First-principles data

formula	symmetry	system	method	result
Ag2Au7Cu	Pm	-	PET-OMat-S (machine-learned potential)	shear modulus (Hill average) 16.95 GPa; Young's modulus (Hill average) 48.60 GPa; highest zone-centre vibration of the computed cell 177.2 cm⁻¹; Poisson's ratio (Hill average) 0.434; longitudinal speed of sound in a polycrystal 3.023 km/s; transverse speed of sound in a polycrystal 1.034 km/s
LuSi2NbO8	I-4	-	revTPSS	calculated widest gap near the Fermi level 2.898 eV; calculated gap between filled and empty levels 2.898 eV
Ni3Ga2Al(10-10) surface	P-3m1	10.5 Å film	SevenNet-0 (machine-learned potential)	surface energy 1.10 J/m2
Mg4Hf3ZrNi8	I4/mmm	-	PET-OMat-S (machine-learned potential)	shear modulus (Hill average) 44.82 GPa; Young's modulus (Hill average) 119.5 GPa; highest zone-centre vibration of the computed cell 295.3 cm⁻¹; energy of mixing from MgZrNi2 and MgHfNi2 in the P4/mmm structure -0.231 meV/atom; Poisson's ratio (Hill average) 0.333; longitudinal speed of sound in a polycrystal 4.670 km/s